Simulation summary

Formula & Case & Method & Longest chlorine-silicon bond length in the adsorbate [Å] & Si-Si bond length of the adsorbed species [Å] \\
\hline
Si$_{2}$Cl$_{6}$* on acac-precovered NiSi(111) (mixed Ni–Si termination, 1.9 acac ligands/nm²) & 1.54 nm² cell, acac: acetylacetonate & rev-vdW-DF2 & 2.06 & 2.34 \\